Simulation summary

When interstitial Ar in 2H-WSe2 [P63/mmc] is calculated with DD-RSH-CAM, the r_min(Ar–Se), charge state q = 0 is 2.76 angstrom.